Computed values

[HSE06-D3(BJ)//r²SCAN+rVV10 with a ωB97M-V cluster correction] hydroxylated α-cristobalite SiO₂(101) (single silanols, 4.9 OH/nm²), reaction O-H* + BCl3 + NMe3 → O-BCl2* + NMe3·HCl (first ligand exchange), slab area 1.63 nm² per cell (remark: r2SCAN+rVV10 missed its lab check on barriers; a higher saddle may lie on the way; other bonds change too): E(TS) − E(adsorbed reactants) = 0.91 eV, saddle-point energy relative to the reactant asymptote = -1.32 eV, reverse energy barrier starting from an intermediate = 1.63 eV, effective barrier with desorption included (largest climb from any state to a later one along the reaction path) = 1.63 eV
[r²SCAN on HSE06 geometries] monoclinic HfO2 (P21/c), N on O's site next to S on O's site, charge 0, spin 1/2, on the O site with 4 Hf at a mean 2.20 Å and the O site with 3 Hf at a mean 2.08 Å, about C1 symmetry, nucleus: Hf with 5 O at 2.06 to 2.25 Å, 1 N at 2.18 Å and 1 S at 2.59 Å, 2.18 Å from the atom with the most spin (remark: this charge is never the stable one; the isotropic part lacks core polarization): ¹⁷⁷Hf isotropic hyperfine parameter a_iso = -15.4 MHz, dipolar ¹⁷⁷Hf hyperfine coupling constant T (A∥ = a_iso + 2T) = 1.96 MHz